Calculated properties

## low-density amorphous InGaZnO₄ (5.24 g/cm³), Ga atom (bonded to 4 O; 3.34 Å from the defect) at interstitial H (charge -1; as H on metal; nearest metals Zn at 1.6 Å, In at 2.0 Å, Ga at 2.9 Å, Ga at 3.1 Å and In at 3.3 Å)
LAK on r²SCAN geometries results
remark: such values missed their lab check; a learned potential made the glass; usually not the lowest form at this charge
quadrupole coupling C_Q of ⁷¹Ga: -19.5 MHz